## gaseous RuO(CH3N(CH3)NH)F3
PW6B95-D3(BJ)//ωB97X-D3(BJ) results
remark: spin-contaminated
ET − ES: 22.9 kJ/mol

## gaseous Ni(NH2NH)(EtCp)
ωB97M-V//ωB97X-D3(BJ) results
ET − ES: 18.4 kJ/mol

## gaseous CrO(NH2)(OH)Cl2
PBE0-D3(BJ)//ωB97X-D3(BJ) results
remark: spin-contaminated; hybrids probably favor this open-shell state too much
ET − ES: -1.2 kJ/mol